First-principles data

Calculations on monoclinic Al3PAsSb in Cm, #8 with LDA yield a ΔEf of -0.4 eV atom⁻¹.
Calculations on tetragonal BaVNiSb2 in I-4m2, #119 with SevenNet-0 (machine-learned potential) yield a ΔEf of -0.4 eV atom⁻¹.
With rSCAN, we obtain for orthorhombic GaTaO4 (gallium orthotantalate) in Cmmm, #65 a ΔEf of -2.7 eV atom⁻¹.
Calculations on cubic MgIn3O in Pm-3m, #221 with GGA-PBEsol yield a ΔEf of -0.2 eV atom⁻¹.
With WC, we obtain for LiGePSe in R3m (remark: doubtful: it includes the strain energy of another functional's geometry) a ΔEf of -0.4 eV atom⁻¹.
Calculations on tetragonal Mn5CoPt2 in I4/mmm, #139 with SevenNet-l3i5 (machine-learned potential) yield a ΔEf of -0.1 eV atom⁻¹.
Calculations on cubic HfCo3 in Pm-3m, #221 with HSE (remark: doubtful: the run may have ended in a false, metastable or unconverged electronic or spin state) yield a ΔEf of -0.1 eV atom⁻¹.
With HSE, we obtain for tetragonal YCu3P in I4mm, #107 a ΔEf of -0.6 eV atom⁻¹.
Calculations on tetragonal NaAg3Br3I in P4/mmm, #123 with GGA-PBEsol yield a ΔEf of -0.7 eV atom⁻¹.
Calculations on tetragonal Si2C3 in I-4m2, #119 with optB86b-vdW (remark: doubtful: it includes the strain energy of another functional's geometry) yield a ΔEf of 0.1 eV atom⁻¹.
With rev-vdW-DF2, we obtain for CuNCO in Cmcm a ΔEf of 0.3 eV atom⁻¹.
With LDA, we obtain for ScIn2AlN4 in Pmm2 a ΔEf of -0.9 eV atom⁻¹.
With MS0, we obtain for ScTiB4 in Immm (remark: doubtful: it includes the strain energy of another functional's geometry) a ΔEf of -0.9 eV atom⁻¹.
When CuGaSe2 (I-42d) is measured, the formation enthalpy is -316.6 kJ/mol. Calculations on tetragonal CuGaSe2 (CGSe) in P-4m2, #115 with BEEF-vdW yield a ΔEf of -0.5 eV atom⁻¹.
With optB88-vdW, we obtain for monoclinic Rb2YSbTe4 in P2/m, #10 a ΔEf of -1.1 eV atom⁻¹.
Calculations on hexagonal NaCuS in P63/mmc, #194 with HSE yield a ΔEf of -0.8 eV atom⁻¹.